Computed values

hcp cadmium, (0001) face, 15.9 Å thick layer by DFT (LDA) (remark: doubtful: the k-mesh, or the interpolation on it, may be too coarse) → electronic density of states near the Fermi level (within about 0.2 eV) 0.170 states/eV per atom